formula  system  functional  remark  result
bare (100) face of TiN  bis(ethylcyclopentadienyl)ruthenium adsorbed on a full inhibitor layer of 1,2-ethanedithiol (bound by ethanedithiol → C2H5S2* + ½ H2; 3.4 per nm²), 1.78 nm² supercell, gas pressure 10 Pa  transition-state theory on rev-vdW-DF2//r2SCAN+rVV10  not checked against measurements; the reference layer relaxed to a lower form; with estimated vibrations  log10 of the equilibrium fractional coverage of the molecular (non-dissociated) precursor state at 250 °C, ignoring its reactions -7.6
bare W(110)  bis(acetylacetonato)dioxomolybdenum adsorbed on a full inhibitor layer of aniline (bound by aniline → C6H6N* + ½ H2; 2.7 per nm²), 1.48 nm² cell, gas at 10 Pa  transition-state theory on rev-vdW-DF2//r2SCAN+rVV10  not checked against measurements; with estimated vibrations  log10 of the equilibrium fractional coverage of the molecular (non-dissociated) precursor state at 250 °C, ignoring its reactions 0.0
pristine Ru(0001)  reaction SiH2(NEt2)2 → SiH(NEt2)2* + H* (SiH2(NEt2)2 = bis(diethylamino)silane) at a full inhibitor layer of butanethiol (bound by BuSH → C4H9S* + ½ H2; 5.7 per nm²), less one molecule per cell,, 1.57 nm² supercell, gas pressure 10 Pa  transition-state theory on r2SCAN+rVV10  not checked against measurements; an unconfirmed saddle; assumes that the H is carried off; with estimated vibrations  base-10 logarithm of the per-site net rate in s⁻¹ at 150 °C, assuming no competing reactions -6.3; base-10 logarithm of the per-site net rate in s⁻¹ at 250 °C, assuming no competing reactions -5.8; base-10 logarithm of the per-site net rate in s⁻¹ at 350 °C, assuming no competing reactions -5.4
pristine Cu(111)  reaction Ru(EtCp)(dmpd) → C14H19Ru* + H* (by C-H scission; Ru(EtCp)(dmpd) = (2,4-dimethylpentadienyl)(ethylcyclopentadienyl)ruthenium) at a full inhibitor layer of 3-hexyne (bound by hexyne → C6H9* + ½ H2; 2.7 per nm²), 1.48 nm² supercell, gas pressure 10 Pa  transition-state theory on rev-vdW-DF2//r2SCAN+rVV10  not checked against measurements; a product has no bond to the surface, and might desorb; an unconfirmed saddle; the inhibitors move aside, over an unknown barrier; with estimated vibrations  base-10 logarithm of the reverse rate coefficient in s⁻¹ at 250 °C 9.4
OH-terminated amorphous HfO₂ (6.7 OH nm⁻²)  reaction O-[C6H12BO2]* + Hf(NMe2)4 → O-Hf(NMe2)3* + [C6H12BO2]NMe2 (Hf(NMe2)4 = tetrakis(dimethylamido)hafnium) at a full inhibitor layer of pinacolborane (bound by HBpin + H* → BC6H12O2* + H2; 3.3 per nm²), less one molecule per cell,, A = 1.19 nm² per cell  r2SCAN+rVV10  not checked against measurements; one patch of a glass that a learned potential made  adsorbed-product state energy with respect to the isolated reactants -0.11 eV; reaction energy from the separated reactants to the separated products -0.14 eV
methylated amorphous SiO2 (a model of SiOCH), with 2.8 Si-CH3 and 1.4 OH per nm², carrying the product of O-H* + CoCp(CO)2 → O-Co(CO)2* + CpH  reaction Co(CO)2* + H2 → CoH(CO)2* + H* (with that H on an atom that held the fragment), A = 1.45 nm² per cell  rev-vdW-DF2//r2SCAN+rVV10  not checked against measurements; a structure isn't fully relaxed; one patch of a glass that a learned potential made; the slab may have a lower form  transition-state level, with the zero of energy at the separated reactants 0.33 eV; adsorbed-product state energy with respect to the isolated reactants -0.18 eV
amorphous Al2O3 with 7.2 OH per nm²  reaction [C5H7O2]* + Hf(NMe2)4 → NMe2* + [C5H7O2]Hf(NMe2)3* (Hf(NMe2)4 = tetrakis(dimethylamido)hafnium) at a full inhibitor layer of acetylacetone (enol) (bound by Hacac + OH* → C5H7O2* + H2O; 3.6 per nm²), 1.11 nm² cell, gas at 10 Pa  transition-state theory on rev-vdW-DF2//r2SCAN+rVV10  not checked against measurements; from a constrained structure, not a true saddle; one patch of a glass that a learned potential made; the product can fall back, so it assumes a further step that takes 1 s; the slab has a lower form; the top may be a constrained point on the way into the layer; with estimated vibrations  base-10 logarithm of the per-site net rate in s⁻¹ at 150 °C, assuming no competing reactions -27.5; base-10 logarithm of the per-site net rate in s⁻¹ at 250 °C, assuming no competing reactions -23.3
amorphous MoO3 with 4.1 OH per nm² (a model of molybdenum's native oxide)  reaction Hf(NMe2)4 → Hf(NMe2)3* + NMe2* (Hf(NMe2)4 = tetrakis(dimethylamido)hafnium) at a full inhibitor layer of 3-hexyne (bound by hexyne + H* → C6H11*; 2.7 per nm²), less one molecule per cell,, 1.46 nm² cell  r2SCAN+rVV10  not checked against measurements; a surface atom is drawn up, over an unknown barrier; one patch of a glass that a learned potential made  adsorbed-product state energy with respect to the isolated reactants -1.74 eV
a-Si₃N₄ slab terminated by NH₂ (4.3 nm⁻²) and NH (4.3 nm⁻²)  bis(ethylcyclopentadienyl)ruthenium adsorbed on a full inhibitor layer of 1,2-ethanedithiol (bound by ethanedithiol + NH2* → C2H5S2* + NH3; 3.4 per nm²), less one molecule per cell,, A = 1.16 nm² per cell  rev-vdW-DF2//r2SCAN+rVV10  not checked against measurements; one patch of a glass that a learned potential made; the reference layer relaxed to a lower form; the slab has a lower form  non-dissociative adsorption energy (negative if bound) -0.79 eV